Within HSE06 hybrid DFT, a (100)-oriented surface of BaCuSF (barium copper sulfide fluoride) (P4/nmm, #129) (8.1 Å thick film) is found to have a surface energy of 0.5 J/m².

Ir$_{2}$CuO$_{6}$ (100) (P4$_{2}$/mnm, #136) (8.9 Å thick film) was studied in DFT (PBEsol), where its work function equals 6.6 eV.

Within r2SCAN+rVV10, a sheet of Bi2Sb2Ga2Te9 (C2/m) (1 layer) is found to have a mean distance to the nearest neighbour of 2.869 Å, a height between the outermost atoms of 7.843 Å, a lattice constant a of 4.147 Å and a lattice constant b of 22.14 Å.

Within r2SCAN meta-GGA, RaN$_{2}$ (C2/c, #15) is found to have a volume of 20 Å³ per atom.